First-principles data

Formula; Symmetry; System; Functional; Remark; Result
wolframite-type TaGaO₄; -; -; GGA-PBEsol; -; "G_H 89.14 GPa; aggregate Young's modulus Y (VRH) 234.6 GPa; Poisson's ratio (Voigt–Reuss–Hill average) 0.316"
GaSrSb; #62; (110) surface plane, 8.3 Å film; PET-OMAD-S (machine-learned potential); -; surface energy γ 0.58 J/m²
zinc-blende HgTe; -; point defect Sn_Hg, 1 in 16; MACE-MPA-0+D3(BJ) (machine-learned potential); -; ΔE_sub 0.56 eV
AgCuB₂Se₄; #82; -; HSE; -; mean atomic volume 18.1 Å^3/atom
UOS; #129; (100) surface plane, 7.5 Å film; GGA-PBEsol; -; surface energy γ 1.01 J/m²
Pt₂FeTi; #123; -; r²SCAN; doubtful; "lattice constant a 3.872 Å; unit-cell parameter c 3.832 Å"
Ta3CN2; P-6m2; -; GGA-PBEsol; -; DOS near E_F (about ±0.4 eV) 0.374 states/eV per atom
RbGaSbH; P3m1; (11-20) surface, 6.5 Å film; HSE; -; calculated minimum direct band gap 1.663 eV
YK₃Cl₆; #148; point defect F_Cl, 1 in 18; LDA; doubtful: it includes the strain energy of another functional's geometry; ΔE_sub -2.04 eV
Cu₂Pt₃; #83; (110) surface plane, 17.2 Å film; HSE; -; DOS near E_F (about ±0.2 eV) 0.549 states/eV per atom
AlB₅N₆; #156; point defect Si_B (site 3 of 5), 20% Si; MS-B86bl; doubtful; "total spin moment m_s of the cell 0.091 Bohr magnetons; maximum atom-resolved spin moment 0.015 Bohr magnetons"
Au₂Y₃Ge₄; #12; -; PET-OMat-S (machine-learned potential); -; mean atomic volume 21.6 Å^3/atom
eta-Ti₃N₂; -; (112̄0) surface plane, 6.0 Å film; HSE; -; calculated bandgap 0.00 eV
Ta4W3Mo; Pmmm; neutral W vacancy (site 2 of 2), 32-atom cell, from the pure elements; rev-vdW-DF2; doubtful: it includes the strain energy of another functional's geometry; formation energy E_f 3.38 eV
GdPdTl; P-62m; (10-10) surface, 20.0 Å film; r²SCAN; -; "DOS near E_F (about ±0.2 eV) 0.632 states/eV per atom; spin polarization near the Fermi level -1.78 %; maximum atom-resolved spin moment 7.250 Bohr magnetons"
TaWS3Te; Cm; sheet, 2 layers; optB88-vdW; -; calculated bandgap 0.00 eV